Li₂BeSiS₄ (space group I4̄)
functional: r²SCAN
density: 2.09 g/cm³
energy above competing phases: -12 meV/atom
cohesive energy: 4.15 eV/atom

KMgP (space group P4/nmm)
functional: r²SCAN
density: 2.10 g/cm³
energy above competing phases: -167 meV/atom
cohesive energy: 2.79 eV/atom

La₂BeO₄ (space group Pnma)
functional: r²SCAN
density: 5.45 g/cm³
energy above competing phases: 20 meV/atom
cohesive energy: 6.75 eV/atom

TeSe₅ (space group C2)
functional: optB86b-vdW
density: 5.47 g/cm³
energy above competing phases: 4 meV/atom

YCdSb (space group P4/nmm)
functional: r²SCAN
density: 6.53 g/cm³
energy above competing phases: 189 meV/atom
cohesive energy: 3.32 eV/atom
states at Fermi level: 0.28 per eV per atom

KZnSb (space group P6₃/mmc)
functional: r²SCAN
density: 4.02 g/cm³
energy above competing phases: -107 meV/atom
cohesive energy: 2.15 eV/atom

BeAs9 (space group P3m1)
functional: r²SCAN
density: 5.13 g/cm³
energy above competing phases: 101 meV/atom
cohesive energy: 2.93 eV/atom
states at Fermi level: 0.20 per eV per atom

Ba₅Hf₃Sb₂O₁₅ (space group Cmcm)
functional: r²SCAN
density: 7.57 g/cm³
energy above competing phases: 33 meV/atom
cohesive energy: 6.15 eV/atom

ZrNbB2 (space group Amm2)
functional: r²SCAN
density: 6.86 g/cm³
energy above competing phases: 46 meV/atom
cohesive energy: 6.91 eV/atom
states at Fermi level: 0.35 per eV per atom

Li₅Pd₄ (space group P3̄m1)
functional: r²SCAN
density: 6.37 g/cm³
energy above competing phases: 20 meV/atom
cohesive energy: 3.07 eV/atom
states at Fermi level: 0.29 per eV per atom

RhSb (space group P6₃/mmc)
functional: r²SCAN
density: 9.74 g/cm³
energy above competing phases: 8 meV/atom
cohesive energy: 4.51 eV/atom
states at Fermi level: 0.43 per eV per atom
expt.: RhSb (MnP type, Pnma): density 10.27 g/cm³ (bracketed value, consistent with X-ray cell)

AgCu2S2 (space group P-421m)
functional: r²SCAN
density: 5.92 g/cm³
energy above competing phases: 43 meV/atom
cohesive energy: 3.50 eV/atom
states at Fermi level: 0.81 per eV per atom

indium(II) telluride-II
functional: r²SCAN
density: 6.66 g/cm³
cohesive energy: 2.72 eV/atom
states at Fermi level: 0.46 per eV per atom
expt.: InTe (I4/mcm): density 6.29 g/cm³ (298 K)

CsBeSb (space group P6₃/mmc)
functional: r²SCAN
density: 4.53 g/cm³
cohesive energy: 2.67 eV/atom

Sc₄N₃S (space group P6₃/mmc)
functional: r²SCAN
density: 4.11 g/cm³
energy above competing phases: 21 meV/atom
cohesive energy: 6.32 eV/atom
states at Fermi level: 0.16 per eV per atom

Ru₂GaAl₂ (space group I4/mmm)
functional: r²SCAN
density: 7.97 g/cm³
energy above competing phases: 40 meV/atom
cohesive energy: 5.14 eV/atom
states at Fermi level: 0.23 per eV per atom